r2SCAN predicts that an O atom (bonded to 2 In, 1 Ga and 1 Zn; 3.25 Å from the defect) at an O vacancy (charge 0; the missing O was bonded to 1 In, 2 Ga and 1 Zn; nearest metals In at 1.2 Å, Ga at 1.7 Å, Ga at 2.3 Å, Zn at 2.6 Å and In at 3.6 Å) in amorphous InGaZnO4 quenched at 270 K/ps (remark: not checked against measurements; a learned potential made the glass; with the core hole its sign may differ) has an initial-state O 1s binding-energy shift (relative to its element's mean in the defect-free film) of 0.70 eV and an initial-state O 1s binding-energy shift (relative to the same atom without the defect) of -0.02 eV.